First-principles data

Calculations on C1 N2 Ta3 (space group No. 44) (+2.25% shear strain between [001] and [100]) with GGA-PBEsol yield a density of states within about 0.4 eV of the Fermi level of 0.229 states/eV per atom, an energy relative to the unstrained cell of 3.204 meV/atom and a shear stress of 4.008 GPa.

With r²SCAN, we obtain for Co3 Ni1 Si8 (space group No. 65) (-2% uniaxial strain along [010]) a density of states within about 0.4 eV of the Fermi level of 0.241 states/eV per atom, an energy relative to the unstrained cell of 2.568 meV/atom and a uniaxial stress, positive in tension of -3.252 GPa.

With DFT-LDA, we obtain for As4SeO (space group Pc) (at 3 GPa) a density of states within about 0.4 eV of the Fermi level of 0.304 states/eV per atom.

Calculations on B1 P2 Sb1 (space group No. 156) (at 3 GPa) with GGA-PBEsol yield a density of states within about 0.4 eV of the Fermi level of 0.291 states/eV per atom.

With WC, we obtain for TiMo2NbO8 (space group Cmm2) a density of states within about 0.4 eV of the Fermi level of 0.441 states/eV per atom.

Calculations on Mo1 Nb1 Se8 W2 (space group No. 25) with GGA-PBEsol (remark: doubtful: the average over energy may be far from the value at the Fermi level itself, and can even change the other way) yield a density of states within about 0.4 eV of the Fermi level of 0.256 states/eV per atom.

Calculations on Nb1 Ru6 Ta5 (space group No. 12) (at 6 GPa) with rSCAN yield a density of states within about 0.4 eV of the Fermi level of 0.774 states/eV per atom.

Calculations on Nb1 O8 Zr3 (space group No. 166) with rSCAN (remark: doubtful) yield a density of states within about 0.4 eV of the Fermi level of 0.318 states/eV per atom.

Calculations on Li2WO3 (space group C2/c) with GGA-PBE yield a density of states within about 0.4 eV of the Fermi level of 0.216 states/eV per atom.

With GGA-PBE, we obtain for klockmannite copper(II) selenide (space group No. 194) (at 10 GPa) a density of states within about 0.4 eV of the Fermi level of 0.322 states/eV per atom.

Calculations on Ge1 Mn1 Pt1 (space group No. 194) (spins ferromagnetic) with GGA-PBE yield a density of states within about 0.4 eV of the Fermi level of 0.611 states/eV per atom, a spin polarisation near the Fermi level of -24.01 % and a largest spin moment on one atom of 3.530 μB.

Calculations on Mo1 S1 Te1 (space group No. 156) (+0.5% biaxial strain in the (0001) plane) with PBE+rVV10L yield a density of states within about 0.4 eV of the Fermi level of 0.119 states/eV per atom.

With optB88-vdW, we obtain for Re1 S3 Se1 Sn1 (space group No. 156) a density of states within about 0.4 eV of the Fermi level of 0.426 states/eV per atom.

Calculations on Au3Cu5Sn8 (space group Pm) (+2% uniaxial strain along [001]) with GGA-PBEsol yield a density of states within about 0.4 eV of the Fermi level of 0.328 states/eV per atom, an energy relative to the unstrained cell of 3.464 meV/atom and a uniaxial stress, positive in tension of 2.636 GPa.

Calculations on Ni7 Pt1 Si8 (space group No. 8) (at 2.5 GPa) with rev-vdW-DF2 yield a density of states within about 0.4 eV of the Fermi level of 0.284 states/eV per atom.

With RPBE, we obtain for Pt2Ni6GeSi7 (space group Pm) (at 15 GPa) a density of states within about 0.4 eV of the Fermi level of 0.271 states/eV per atom.